Simulation summary

rev-vdW-DF2 run on unmodified copper (110), ordered monolayer of the phosphonic acid C12H27O3P (R-PO(OH)2 → RPO3H* + ½ H2, R = dodecyl), 1-molecule cell, 3.72 molecules/nm² (remark: this kind of calculation missed its lab check; such tilts were far too large) finished: tilt of the tails from the surface normal = 50 degrees
rev-vdW-DF2 run on hydroxyl-terminated α-Al₂O₃(0001) (bridging OH, 15.3 nm⁻²), ordered monolayer of the silanetriol C11H24O3Si (O-H* + R-Si(OH)3 → O-Si(OH)2R* + H2O, R = undec-10-enyl), 1-molecule cell, 5.11 molecules/nm² (remark: this kind of calculation missed its lab check; such tilts were far too large; the silanes aren't cross-linked) finished: tilt of the tails from the surface normal = 2 degrees
rev-vdW-DF2 run on bare Ni(111), ordered monolayer of the amine C12H27N (R-NH2 → RNH2*, R = dodecyl), 4.81 molecules per nm², 1 per cell (remark: this kind of calculation missed its lab check; such tilts were far too large) finished: tilt of the tails from the surface normal = 31 degrees
rev-vdW-DF2 run on uncoated RuAl(110) substrate, ordered monolayer of the thiol C18H38S (R-SH → RS* + ½ H2, R = octadecyl), 1-molecule cell, 3.99 molecules/nm² (remark: this kind of calculation missed its lab check; r2SCAN+rVV10's magnetism here may be an artefact; such tilts were far too large) finished: tilt of the tails from the surface normal = 46 degrees
rev-vdW-DF2 run on clean anatase TiO₂(101) surface, ordered monolayer of the phosphonic acid C12H24F3O3P (R-PO(OH)2 → RPO3H* + H*, R = 12,12,12-trifluorododecyl, H* on a surface anion), 1-molecule cell, 2.58 molecules/nm² (remark: this kind of calculation missed its lab check; such tilts were far too large) finished: tilt of the tails from the surface normal = 63 degrees
rev-vdW-DF2 run on bare TiC(100), ordered monolayer of the phosphonic acid C12H27O3P (R-PO(OH)2 → RPO3H* + ½ H2, R = dodecyl), 3.57 molecules per nm², 1 per cell (remark: this kind of calculation missed its lab check; such tilts were far too large) finished: tilt of the tails from the surface normal = 51 degrees
rev-vdW-DF2 run on clean rutile GeO₂(110), ordered monolayer of the phosphonic acid C18H39O3P (R-PO(OH)2 → RPO3H* + H*, R = octadecyl, H* on a surface anion), 1-molecule cell, 2.8 molecules/nm² (remark: this kind of calculation missed its lab check; sensitive to the slab's thickness; such tilts were far too large) finished: tilt of the tails from the surface normal = 60 degrees
rev-vdW-DF2 run on bare Pt(111), ordered monolayer of the alkyne C8H6 (R-C≡CH → RCC* + ½ H2, R = phenyl), 3.75 molecules per nm², 1 per cell (remark: this kind of calculation missed its lab check; such tilts were far too large) finished: tilt of the tails from the surface normal = 22 degrees